Computed values

* clean tungsten (110) surface, reaction SiH2(NEt2)2 → SiH(NEt2)2* + H* (SiH2(NEt2)2 = bis(diethylamino)silane) at a full inhibitor layer of butanethiol (bound by BuSH → C4H9* + S* + ½ H2; 2.7 per nm²), less one molecule per cell,, in-plane cell area 1.48 nm², pressure of the gas 10 Pa: transition-state theory on r²SCAN+rVV10 (remark: not checked against measurements; an unconfirmed saddle; assumes that the H is carried off; with estimated vibrations) log10 of the net rate per site in s⁻¹, ignoring competing reactions (150 °C) 4.3, log10 of the net rate per site in s⁻¹, ignoring competing reactions (250 °C) 4.2, log10 of the net rate per site in s⁻¹, ignoring competing reactions (350 °C) 4.2
* amorphous Ta₂O₅ with 4.7 OH/nm², reaction [C4H9S]* + MoO2Cl2 → Cl* + [C4H9S]MoO2Cl at a full inhibitor layer of butanethiol (bound by BuSH + OH* → C4H9S* + H2O; 3.1 per nm²), less one molecule per cell,, in-plane cell area 1.27 nm², pressure of the gas 10 Pa: transition-state theory on r²SCAN+rVV10 (remark: not checked against measurements; one patch of a glass that a learned potential made; the slab has a lower form; with estimated vibrations) log10 of the net rate per site in s⁻¹, ignoring competing reactions (250 °C) 3.7, log10 of the net rate per site in s⁻¹, ignoring competing reactions (400 °C) 2.8, log10 of the net rate per site in s⁻¹, ignoring competing reactions (550 °C) 2.1
* amorphous HfO₂ with 6.7 OH/nm², reaction [C5H13O2Si]* + Ru(EtCp)2 → EtCp* + [C5H13O2Si]Ru(EtCp)* (Ru(EtCp)2 = bis(ethylcyclopentadienyl)ruthenium) at a full inhibitor layer of trimethoxy(propyl)silane (bound by Si(nPr)(OMe)3 + H* → SiC5H13O2* + CH4O; 2.5 per nm²), in-plane cell area 1.19 nm², pressure of the gas 10 Pa: transition-state theory on rev-vdW-DF2//r²SCAN+rVV10 (remark: not checked against measurements; from a constrained structure, not a true saddle; one patch of a glass that a learned potential made; the final products' energy is unknown; with estimated vibrations) log10 of the net rate per site in s⁻¹, ignoring competing reactions (150 °C) -56.0, log10 of the net rate per site in s⁻¹, ignoring competing reactions (250 °C) -45.7, log10 of the net rate per site in s⁻¹, ignoring competing reactions (350 °C) -38.6
* clean copper (111) surface, reaction [C5HF6O2]* + Ru(tmm)(CO)3 → [C5HF6O2]Ru(tmm)(CO)2* + CO (Ru(tmm)(CO)3 = tricarbonyl(trimethylenemethane)ruthenium) at a full inhibitor layer of hexafluoroacetylacetone (enol) (bound by Hhfac → C5HO2F6* + ½ H2; 2.7 per nm²), in-plane cell area 1.48 nm², pressure of the gas 10 Pa: transition-state theory on rev-vdW-DF2//r²SCAN+rVV10 (remark: not checked against measurements; an unconfirmed saddle; the separated products may be too high; with estimated vibrations) log10 of the net rate per site in s⁻¹, ignoring competing reactions (150 °C) -24.5, log10 of the net rate per site in s⁻¹, ignoring competing reactions (250 °C) -19.9, log10 of the net rate per site in s⁻¹, ignoring competing reactions (350 °C) -16.8
* amorphous SiO2 with 4.1 OH per nm², reaction O-[C5H13O2Si]* + MoCl5 → O-MoCl4* + [C5H13O2Si]Cl at a full inhibitor layer of trimethoxy(propyl)silane (bound by Si(nPr)(OMe)3 + H* → SiC5H13O2* + CH4O; 2.8 per nm²), less one molecule per cell,, 1.45 nm² cell, gas at 10 Pa: transition-state theory on r²SCAN+rVV10 (remark: not checked against measurements; one patch of a glass that a learned potential made; the slab has a lower form; with estimated vibrations) log10 of the net rate per site in s⁻¹, ignoring competing reactions (250 °C) -14.1, log10 of the net rate per site in s⁻¹, ignoring competing reactions (400 °C) -11.2, log10 of the net rate per site in s⁻¹, ignoring competing reactions (550 °C) -9.3
* hydroxylated monoclinic ZrO2(-111), with 4.5 bridging OH per nm², reaction O-H* + Hf(NMe2)4 → O-Hf(NMe2)3* + HNMe2 (Hf(NMe2)4 = tetrakis(dimethylamido)hafnium) at a full inhibitor layer of aniline (bound by aniline + OH* → C6H6N* + H2O; 2.3 per nm²), less one molecule per cell,, 1.33 nm² cell, gas at 10 Pa: transition-state theory on HSE06-D3(BJ)//r²SCAN+rVV10 (remark: not checked against measurements; other bonds change too; with estimated vibrations) log10 of the net rate per site in s⁻¹, ignoring competing reactions (150 °C) 4.1, log10 of the net rate per site in s⁻¹, ignoring competing reactions (250 °C) 4.1, log10 of the net rate per site in s⁻¹, ignoring competing reactions (350 °C) 4.0
* amorphous Al₂O₃ with 7.2 OH/nm², reaction MoCl5 → MoCl4* + Cl* at a full inhibitor layer of phenol (bound by phenol + OH* → C6H5O* + H2O; 3.6 per nm²), less one molecule per cell,, in-plane cell area 1.11 nm², pressure of the gas 10 Pa: transition-state theory on HSE06-D3(BJ)//r²SCAN+rVV10 (remark: not checked against measurements; from a constrained structure, not a true saddle; one patch of a glass that a learned potential made; the product can fall back, so it assumes a further step that takes 1 s; the slab has a lower form; with estimated vibrations) log10 of the net rate per site in s⁻¹, ignoring competing reactions (250 °C) -10.0, log10 of the net rate per site in s⁻¹, ignoring competing reactions (400 °C) -10.0, log10 of the net rate per site in s⁻¹, ignoring competing reactions (550 °C) -10.7
* bare TiC(100) surface, reaction HfCl4 → HfCl3* + Cl* at a full inhibitor layer of butanethiol (bound by BuSH → C4H9S* + H*; 2.5 per nm²), in-plane cell area 1.21 nm², pressure of the gas 10 Pa: transition-state theory on optB88-vdW//r²SCAN+rVV10 (remark: not checked against measurements; an unconfirmed saddle; the product can fall back, so it assumes a further step that takes 1 s; with estimated vibrations) log10 of the net rate per site in s⁻¹, ignoring competing reactions (150 °C) -7.6, log10 of the net rate per site in s⁻¹, ignoring competing reactions (250 °C) -5.9, log10 of the net rate per site in s⁻¹, ignoring competing reactions (350 °C) -4.8
* clean ruthenium (0001) surface, reaction Ru(dmbd)(CO)3 → C9H9O3Ru* + H* (by C-H scission; Ru(dmbd)(CO)3 = tricarbonyl(2,3-dimethylbutadiene)ruthenium) at a full inhibitor layer of 3-hexyne (bound by hexyne → C6H9* + ½ H2; 3.2 per nm²), in-plane cell area 1.57 nm², pressure of the gas 10 Pa: transition-state theory on r²SCAN+rVV10 (remark: not checked against measurements; a product has no bond to the surface, and might desorb; assumes that the H is carried off; the inhibitors move aside, over an unknown barrier; with estimated vibrations) log10 of the net rate per site in s⁻¹, ignoring competing reactions (150 °C) -22.5, log10 of the net rate per site in s⁻¹, ignoring competing reactions (250 °C) -18.7, log10 of the net rate per site in s⁻¹, ignoring competing reactions (350 °C) -16.2
* bare Mo(110), reaction Ru(C6H6)(chd) → Ru(C6H6)* + chd* (Ru(C6H6)(chd) = (benzene)(1,3-cyclohexadiene)ruthenium), 1.12 nm² cell, gas at 10 Pa: transition-state theory on r²SCAN+rVV10 (remark: this method missed its lab check on sticking probabilities; crowded by its periodic images; from a constrained structure, not a true saddle; the adsorbed molecule has a nearly broken bond; the product can fall back, so it assumes a further step that takes 1 s; with estimated vibrations) log10 of the net rate per site in s⁻¹, ignoring competing reactions (150 °C) 0.9, log10 of the net rate per site in s⁻¹, ignoring competing reactions (250 °C) 1.0, log10 of the net rate per site in s⁻¹, ignoring competing reactions (350 °C) 1.1, log10 of the net rate per site in s⁻¹, ignoring competing reactions (450 °C) 1.1
* H-passivated Si(100)-2×1 with each dimer atom bonded to one H, reaction H2 → H* + H* (opening one of the surface's Si-Si bonds), in-plane cell area 1.18 nm², pressure of the gas 10 Pa: transition-state theory on ωB97M-V//r²SCAN+rVV10 (remark: r2SCAN+rVV10 missed its lab check on barriers) log10 of the net rate per site in s⁻¹, ignoring competing reactions (150 °C) -28.5, log10 of the net rate per site in s⁻¹, ignoring competing reactions (250 °C) -22.5, log10 of the net rate per site in s⁻¹, ignoring competing reactions (350 °C) -18.3, log10 of the net rate per site in s⁻¹, ignoring competing reactions (450 °C) -15.3
* amorphous Si₃N₄, surface groups: 4.3 NH₂/nm² + 4.3 NH/nm², reaction N-H* + HfCp(NMe2)3 → N-Hf(C5H5)(NMe2)2* + HNMe2 (HfCp(NMe2)3 = (cyclopentadienyl)tris(dimethylamido)hafnium) at a full inhibitor layer of trichloro(propyl)silane (bound by Si(nPr)Cl3 + H* → SiC3H7Cl2* + HCl; 2.6 per nm²), less one molecule per cell,, in-plane cell area 1.16 nm², pressure of the gas 10 Pa: transition-state theory on rev-vdW-DF2//r²SCAN+rVV10 (remark: not checked against measurements; its edge-sharing tetrahedra may be unusually reactive; one patch of a glass that a learned potential made; the slab has a lower form; with estimated vibrations) log10 of the net rate per site in s⁻¹, ignoring competing reactions (150 °C) -24.0, log10 of the net rate per site in s⁻¹, ignoring competing reactions (250 °C) -20.7, log10 of the net rate per site in s⁻¹, ignoring competing reactions (350 °C) -18.5
* bare TiN(100), reaction Ru(PhEt)(Et-chd) → Ru(PhEt)* + Et-chd* (Ru(PhEt)(Et-chd) = (1-ethyl-1,4-cyclohexadiene)(ethylbenzene)ruthenium) at a full inhibitor layer of ethanol (bound by EtOH → C2H5O* + ½ H2; 6.7 per nm²), less one molecule per cell,, 1.78 nm² cell, gas at 10 Pa: transition-state theory on optB88-vdW//r²SCAN+rVV10 (remark: not checked against measurements; from a constrained structure, not a true saddle; its electronic state is in doubt; the final products' energy is unknown; with estimated vibrations) log10 of the net rate per site in s⁻¹, ignoring competing reactions (150 °C) -55.9, log10 of the net rate per site in s⁻¹, ignoring competing reactions (250 °C) -45.5, log10 of the net rate per site in s⁻¹, ignoring competing reactions (350 °C) -38.4
* amorphous TiO₂ with 4.1 OH/nm², reaction O-H* + MoO2Cl2 → O-MoO2Cl* + HCl at a full inhibitor layer of acetic acid (bound by AcOH + OH* → C2H3O2* + H2O; 4.1 per nm²), less one molecule per cell,, in-plane cell area 1.46 nm², pressure of the gas 10 Pa: transition-state theory on ωB97M-V//r²SCAN+rVV10 (remark: not checked against measurements; one patch of a glass that a learned potential made; with estimated vibrations) log10 of the net rate per site in s⁻¹, ignoring competing reactions (250 °C) 0.8, log10 of the net rate per site in s⁻¹, ignoring competing reactions (400 °C) 0.4, log10 of the net rate per site in s⁻¹, ignoring competing reactions (550 °C) 0.2
* AlN(0001) with 3/4 ML NH₂ and 1/4 ML NH₃ on the top-layer Al atoms, reaction N-H* + MoOCl4 → N-MoOCl3* + HCl, in-plane cell area 1.00 nm², pressure of the gas 10 Pa: transition-state theory on optB88-vdW//r²SCAN+rVV10 (remark: r2SCAN+rVV10 missed its lab check on sticking probabilities; an electron probably moves on adsorption; other bonds change too; the adsorbed by-product has given its proton to another atom; the adsorbed molecule is an ion; the polar slab has an unscreened field) log10 of the net rate per site in s⁻¹, ignoring competing reactions (150 °C) 0.7, log10 of the net rate per site in s⁻¹, ignoring competing reactions (250 °C) 0.3, log10 of the net rate per site in s⁻¹, ignoring competing reactions (350 °C) 0.1, log10 of the net rate per site in s⁻¹, ignoring competing reactions (450 °C) 0.0
* Cu₂O(100) with 5.6 bridging OH per 100 Å² (model for the native oxide on copper), reaction Ru(EtCp)2 → C14H17Ru* + H* (by C-H scission, and then H2O leaves to the gas; Ru(EtCp)2 = bis(ethylcyclopentadienyl)ruthenium) at a full inhibitor layer of bis(dimethylamino)dimethylsilane (bound by SiMe2(NMe2)2 + H* → SiC4H12N* + C2H7N; 1.4 per nm²), in-plane cell area 1.43 nm², pressure of the gas 10 Pa: transition-state theory on rev-vdW-DF2//r²SCAN+rVV10 (remark: not checked against measurements; with estimated vibrations) log10 of the net rate per site in s⁻¹, ignoring competing reactions (150 °C) -12.4, log10 of the net rate per site in s⁻¹, ignoring competing reactions (250 °C) -10.0, log10 of the net rate per site in s⁻¹, ignoring competing reactions (350 °C) -8.6